## WMoTe4 (Pmma), temperature: 300
r2SCAN+rVV10 results
c-axis lattice thermal conductivity at room temperature from the Boltzmann transport equation with r2SCAN: 21.93 W/m-K

## rhombohedral Al3SnGeSb3 (R3m, #160), temperature: 300
r2SCAN+rVV10 results
c-axis lattice thermal conductivity at room temperature from the Boltzmann transport equation with r2SCAN: 25.67 W/m-K

## orthorhombic VReS4 (Pmma, #51), temperature: 300
r2SCAN+rVV10 results
c-axis lattice thermal conductivity at room temperature from the Boltzmann transport equation with r2SCAN: 55.61 W/m-K

## rhombohedral AlBPN (R3m, #160), temperature: 300, grain: 20
r2SCAN meta-GGA results
c-axis lattice thermal conductivity at room temperature from the Boltzmann transport equation with r2SCAN: 155.43 W/m-K

## w-AlN, temperature: 300
r2SCAN meta-GGA results
c-axis lattice thermal conductivity at room temperature from the Boltzmann transport equation with r2SCAN: 311.55 W/m-K
experiment: thermal conductivity 170 W/(m K) (packaging material)

## trigonal KMgAlP2 (P3m1, #156), temperature: 300
r2SCAN meta-GGA results
c-axis lattice thermal conductivity at room temperature from the Boltzmann transport equation with r2SCAN: 2.52 W/m-K

## orthorhombic Ba3SiTe5 (Pnma, #62), temperature: 300
r2SCAN+rVV10 results
c-axis lattice thermal conductivity at room temperature from the Boltzmann transport equation with r2SCAN: 0.40 W/m-K

## tetragonal HgTaO3 (P4_12_12, #92), temperature: 300
r2SCAN meta-GGA results
c-axis lattice thermal conductivity at room temperature from the Boltzmann transport equation with r2SCAN: 2.15 W/m-K

## CdBe4Te5 (P-4m2), temperature: 300
r2SCAN+rVV10 results
c-axis lattice thermal conductivity at room temperature from the Boltzmann transport equation with r2SCAN: 4.08 W/m-K

## monoclinic Cs3KPdPtC4 (Cm, #8), temperature: 300
r2SCAN meta-GGA results
c-axis lattice thermal conductivity at room temperature from the Boltzmann transport equation with r2SCAN: 6.69 W/m-K

## monoclinic HgCd2ZnSb4 (P2_1, #4), temperature: 300
r2SCAN meta-GGA results
c-axis lattice thermal conductivity at room temperature from the Boltzmann transport equation with r2SCAN: 0.48 W/m-K

## Cs2InSb2 (Cmcm), temperature: 300
r2SCAN+rVV10 results
c-axis lattice thermal conductivity at room temperature from the Boltzmann transport equation with r2SCAN: 0.27 W/m-K